PET-OMat-S+D3(BJ) (machine-learned potential) gives a neutral Sc vacancy (site 2 of 3) in YSc6N7 (Immm) (28-atom cell, from the pure elements) an E_form of 9.93 eV.